DFT results

A surface Ni atom (bonded to H and 5 Si, and to Al of the adsorbate; 0.2 Å above the adsorbate-free surface's top heavy atom) beside intact adsorbed AlH3(NMe3) on bare, unpassivated NiSi(010) (space group No. 62, Pnma setting, b shortest) (surface coverage 0.89 nm⁻²) was studied in RPBE ΔSCF on r2SCAN+rVV10 geometries (remark: its lab check passed, but had no case like this; the thin slab distorts; the surface is metastable, as it has a lower form; its calibration, in a metal, may not carry over; at best metastable, as a reacted form is lower), where its core-level Ni 2p3/2 binding energy (from the Fermi level, calibrated to one measured line) equals 853.16 eV.